We ran r²SCAN on a (11-20)-oriented film of AgAl₃ (about 10 Å thick, with Zn for the outermost Ag) and found that its electronic density of states near the Fermi level (within about 0.2 eV) is 0.438 states/eV per atom.
We ran PBE on a (110)-oriented TiNbCN surface (P4/mmm) (6.6 Å film) and found that its mean nearest-neighbour distance is 2.119 Å, its film thickness t from the outermost nuclear positions is 4.637 Å and its shortest interatomic distance is 2.026 Å.
We ran PBEsol on a Ge-on-Ga substitution (GeGa) in MnGa₄ (R-3m) (1 in 24) and found that its electronic density of states near the Fermi level (within about 0.4 eV) is 0.396 states/eV per atom, its net magnetic moment of the simulation cell (spin only) is 0.000 μB and its max. atomic spin moment ms is 1.177 μB.
We ran r2SCAN+D4 on a (111)-oriented film of CaCd₃ (about 13 Å thick, with Bi for the outermost Ca) and found that its work function is 3.80 eV.
We ran PBE+D3(BJ) on Ga8Te4Se3S (P3m1) (remark: doubtful: the gap is so narrow that the bands may be inverted) and found that its electron effective mass m* is 0.07 m_0.
When a (11-20)-oriented Pb₄CdSTe₄ surface (R3m) (6.6 Å film) is calculated with PET-OMat-S (machine-learned potential), the surface energy σ is 0.32 J/m².
When a (11-20)-oriented CuPt-ordered InAlP₂ surface (R3m) (6.1 Å film) is calculated with HSE06, the computed direct gap Eg,dir is 1.294 eV. Measurements on Al0.5In0.5P (alloy, F-43m) find a smallest direct gap of 2.61 eV (film, 6e+17 carriers per cm³, p-type cladding layer in laser structure, photoreflectance).
When a neutral Cd vacancy (VCd) in MgCdZnO₃ (P3m1) (24-atom cell, from the pure elements) is calculated with PBE, the E_form is 3.39 eV.
When a (11-20)-oriented BaZrO₂ surface (R3m) (7.5 Å film) is calculated with RPBE, the work function is 2.17 eV.
When the (100) facet of sodium bismuth disulfide (NaBiS₂) (Fdd2) (8.1 Å film) is calculated with HSE03, the ionization potential is 5.26 eV.
We ran r²SCAN on a free-standing 2D crystal of Sn₃Ge₅S₃Se₅ (Pm) (1 layer) (remark: doubtful) and found that its ionization potential is 4.84 eV.
We ran SevenNet-l3i5 (machine-learned potential) on a (001)-oriented LiTiO₂ surface (I4₁/amd) (6.3 Å film) and found that its surface energy σ is 0.90 J/m².
When a (010)-oriented Cu₂ClBr surface (Pmc2₁) (19.9 Å film) is calculated with r²SCAN, the computed direct gap Eg,dir is 1.174 eV.
When a sheet of skippenite (Bi2Se2Te) (R-3m) (1 layer) is calculated with RPBE+D3, the ionization potential is 5.91 eV.
When Sn₂Ge₃Se₂S₃ (Cm) is calculated with revTPSS (remark: doubtful: the gap is so narrow that the bands may be inverted), the electron effective mass m* is 0.22 m_0.
We ran PBE on a (11-20)-oriented α-germanium(II) telluride surface (R3m) (8.3 Å film) (remark: doubtful: it includes the strain energy of another functional's geometry) and found that its surface energy σ is 0.17 J/m².
We ran MACE-MPA-0 (machine-learned potential) on cubic indium mononitride and found that its Voigt–Reuss–Hill shear modulus is 46.89 GPa, its E_VRH is 123.4 GPa, its elastic tensor component C11 is 147.2 GPa, its elastic tensor component C12 is 93.87 GPa, its elastic tensor component C44 is 68.39 GPa and its Poisson's ratio (Hill) is 0.316.
We ran PET-OMat-S (machine-learned potential) on In2B (Pnnm) and found that its V/N is 19.5 A^3/atom.
When an Al-on-Co substitution (AlCo) in Co₂NiSi₆ (P-3m1) (25% Al) is calculated with WC, the electronic density of states near the Fermi level (within about 0.4 eV) is 0.247 states/eV per atom.
When a (11-20)-oriented ilmenite potassium metaantimonate surface (11.0 Å film) is calculated with PBEsol, the computed VBM–CBM gap is 2.20 eV.
When a neutral C vacancy (VC) (site 4 of 5) in W₄MoC₅ (Cm) (30-atom cell, from the pure elements) is calculated with PET-MAD-S 1.6 (machine-learned potential), the E_form is 2.18 eV.
When a (111)-oriented fluorite-type AuGa₂ surface (7.2 Å film) is calculated with PBE, the mean nearest-neighbour distance is 2.672 Å, the film thickness t from the outermost nuclear positions is 5.243 Å and the shortest interatomic distance is 2.660 Å.
We ran PET-OMat-S (machine-learned potential) on MnFeTe2 (P-3m1) and found that its Voigt–Reuss–Hill shear modulus is 40.51 GPa, its E_VRH is 97.29 GPa, its elastic tensor component C11 is 106.1 GPa, its elastic tensor component C12 is 17.67 GPa, its elastic tensor component C13 is 36.12 GPa and its elastic tensor component C33 is 95.87 GPa.
When a (100)-oriented Cu3Ti-type Cu₃Sn surface (6.4 Å film) is calculated with LDA, the work function is 4.89 eV.